{"formula": "MoSi3C4", "sg": "P3m1", "case": "(11-20) surface, 4.6 Å film", "xc": "rev-vdW-DF2", "remark": "doubtful: it includes the strain energy of another functional's geometry", "surface energy [J/m²]": 2.64}
{"formula": "orthorhombic NiPtTi2Si2(100) slab", "sg": "No. 31", "case": "3.7 Å thick film", "xc": "r²SCAN+rVV10", "remark": "doubtful: it includes the strain energy of another functional's geometry", "surface energy [J/m²]": 2.58}
{"formula": "monoclinic Co4ZrCaSi4(010) slab", "sg": "No. 12", "case": "5.7 Å thick film", "xc": "MACE-MPA-0 (machine-learned potential)", "surface energy [J/m²]": 1.98}
{"formula": "orthorhombic SiO2 (silica)", "sg": "No. 33", "case": "(010) surface plane, 7.1 Å thick film", "experiment": "SiO2 (amorphous, fused silica): mean surface energy = 0.3 J/m² (approximate, solid-vapour)", "xc": "PBE+D3", "remark": "doubtful: it includes the strain energy of another functional's geometry", "surface energy [J/m²]": 1.88}
{"formula": "Rh2O3", "sg": "R-3c", "case": "(0001) surface, 7.0 Å film", "xc": "PBE", "surface energy [J/m²]": 1.19}
{"formula": "α-Zr", "sg": "P63/mmc", "case": "(11-20) surface, 8.0 Å film", "experiment": "Zr (α (hcp), P63/mmc): mean surface energy = 1.9 J/m²", "xc": "EAM (force field)", "surface energy [J/m²]": 1.68}
{"formula": "tetragonal GaMnGe(100) slab", "sg": "No. 129", "case": "7.9 Å thick film", "xc": "PBE", "surface energy [J/m²]": 1.08}
{"formula": "monoclinic Ti2Hf(100) slab", "sg": "No. 12", "case": "5.3 Å thick film", "xc": "MACE-MPA-0 (machine-learned potential)", "surface energy [J/m²]": 1.90}
{"formula": "orthorhombic AlNbO4 (aluminum niobate)", "sg": "No. 60", "case": "(010) surface plane, 11.3 Å thick film", "xc": "r²SCAN+D3(BJ)", "surface energy [J/m²]": 1.43}
{"formula": "tetragonal Ca2CuO2Cl2 (calcium copper oxychloride)", "sg": "No. 139", "case": "(100) surface plane, 7.6 Å thick film", "xc": "MACE-MPA-0 (machine-learned potential)", "surface energy [J/m²]": 0.61}
{"formula": "NiAg", "sg": "P-6m2", "case": "(11-20) surface, 5.4 Å film", "xc": "LDA", "remark": "doubtful: it includes the strain energy of another functional's geometry", "surface energy [J/m²]": 1.61}
{"formula": "orthorhombic MgCaF4(010) slab", "sg": "No. 65", "case": "3.6 Å thick film", "xc": "PET-MAD-S 1.6 (machine-learned potential)", "surface energy [J/m²]": 0.80}
{"formula": "rock-salt TiN", "sg": "Fm-3m", "case": "(110) surface, 4.5 Å film", "xc": "PBE", "surface energy [J/m²]": 2.79}
{"formula": "rhombohedral InGaZnO4 (IGZO)", "sg": "No. 160", "case": "(11-20) surface plane, 8.3 Å thick film", "xc": "PBE", "remark": "doubtful: it includes the strain energy of another functional's geometry", "surface energy [J/m²]": 0.95}
{"formula": "FeSi-type ruthenium monosilicide(001) slab", "case": "9.5 Å thick film", "xc": "r2SCAN", "remark": "doubtful: it includes the strain energy of another functional's geometry", "surface energy [J/m²]": 2.30}
{"formula": "D0a Ni3Ta(100) slab", "case": "4.2 Å thick film", "xc": "EAM (force field)", "surface energy [J/m²]": 2.08}
{"formula": "rhombohedral CdCs4AsP(11-20) slab", "sg": "No. 160", "case": "6.2 Å thick film", "xc": "r2SCAN", "surface energy [J/m²]": 0.18}
{"formula": "Pd4S", "sg": "P-421c", "case": "(100) surface, 7.6 Å film", "xc": "LDA", "surface energy [J/m²]": 1.76}
{"formula": "monoclinic Sn4Ge3(001) slab", "sg": "No. 12", "case": "18.4 Å thick film", "xc": "PBEsol", "surface energy [J/m²]": 0.42}
{"formula": "hcp iron(0001) slab", "sg": "No. 194", "case": "15.4 Å thick film", "experiment": "Fe (bcc, Im-3m): mean surface energy = 2.1 J/m²", "xc": "SevenNet-l3i5 (machine-learned potential)", "surface energy [J/m²]": 1.95}
{"formula": "rhombohedral ordered In0.6Ga0.4P0.6As0.4(11-20) slab", "sg": "No. 160", "case": "8.2 Å thick film", "xc": "PBEsol", "surface energy [J/m²]": 0.61}
{"formula": "monoclinic ordered In0.8Al0.2N(110) slab", "sg": "No. 12", "case": "12.1 Å thick film", "xc": "PBEsol", "surface energy [J/m²]": 1.87}
{"formula": "rhombohedral CdPbSeTe(11-20) slab", "sg": "No. 160", "case": "4.4 Å thick film", "xc": "PBE", "surface energy [J/m²]": 0.10}
{"formula": "ZrNb3C4", "sg": "R-3m", "case": "(11-20) surface, 4.8 Å film", "xc": "PET-OMAD-S (machine-learned potential)", "surface energy [J/m²]": 3.47}